Computed values

When Ni2 Pt1 Si4 (R-3m, #166) is calculated with DFT-PBEsol, the volume is 13.5 A^3/atom. We ran PET-OMat-S (machine-learned potential) on Cu4 Na1 S2 Se2 (P3m1, #156) and found that its volume is 18.3 A^3/atom. When Nb1 Ta4 V2 (P2_1/m, #11) is calculated with DFT-PBEsol, the volume is 16.3 A^3/atom. When Ag1 Mn1 Se4 Sn1 Zn1 (C2, #5) is calculated with DFT-PBEsol, the volume is 25.6 A^3/atom. We ran r2SCAN+D4 on F4 O2 Rb2 Te1 (C2/m, #12) and found that its volume is 16.6 A^3/atom. When Al6 Ni1 (P-1, #2) is calculated with MACE-MPA-0 (machine-learned potential), the volume is 15.5 A^3/atom. When Ni1 Pt3 W1 (C2/c, #15) is calculated with DFT-PBEsol, the volume is 14.2 A^3/atom. When Cd1 Cs2 O4 Ti1 (I-4, #82) is calculated with DFT (r2SCAN), the volume is 20.5 A^3/atom. When Cd1 Sb4 Sn2 Zn1 (I-4, #82) is calculated with hybrid DFT (HSE06), the volume is 33.1 A^3/atom. We ran PET-OMat-S (machine-learned potential) on Ag14 Co1 Ni1 (Cmmm, #65) and found that its volume is 17.0 A^3/atom. When I6 Lu1 Sb1 (C2, #5) is calculated with r2SCAN+D3(BJ), the volume is 41.9 A^3/atom. We ran MACE-MPA-0 (machine-learned potential) on Bi2OS2 (Cmc21) (remark: doubtful: it relaxed to a cell whose proportions differ from the given one's by over 8%) and found that its volume is 23.7 A^3/atom. When In2Ga4Te5Se (Cm) is calculated with rVV10, the volume is 32.3 A^3/atom. When Cr8 Mn3 Si5 (Pm-3m, #221) is calculated with hybrid DFT (HSE06) (remark: doubtful), the volume is 12.1 A^3/atom. We ran DFT (r2SCAN) on Cu1 Ir1 S2 (C2/m, #12) and found that its volume is 16.7 A^3/atom. When Ag2 Al8 Cu2 Ni1 Pt3 (Fmm2, #42) is calculated with EAM (force field), the volume is 15.0 A^3/atom.